First-principles data

Crystal	System	Method	Remark	Transition level above valence band of amorphous In2O3 (+4/+2) [eV]	Transition level above valence band of amorphous In2O3 (+2/0) [eV]
O vacancy with added S near the amorphous HfO$_2$/amorphous In$_2$O$_3$ interface	within non-crystalline HfO$_2$, 1.0 Å from interface no. 1	TASK	one site in one model; the same calculation in HSE06 missed its lab check	0.26	1.46